First-principles data

formula  space group  system  functional  remark  result
α-PbO  P4/nmm  2D sheet, 1-layer-thick film  vdW-DF-C09  -  CBM depth below vacuum 1.78 eV
LaY5Al2O12  Cm  -  SevenNet-0 (machine-learned potential)  -  aggregate shear-wave velocity VS 3.322 km s⁻¹; Debye characteristic temperature from elastic data 461.6 K
Cd2ZnSSe2  I-4m2  neutral S interstitial, 30-atom cell, from the pure elements  DFT (PBEsol)  doubtful: it includes the strain energy of another functional's geometry  formation energy 1.38 eV
AlCrTiC  P-3m1  (10-10) facet, 10.3 Å thick layer  DFT (PBE)  doubtful  surface energy per unit area 2.75 J/m2